{"formula": "beta-gallium", "xc": "r²SCAN", "remark": "relaxed again into space group Cmcm", "phonon-limited resistivity at 300 K along the best direction [μΩ cm]": 7.90}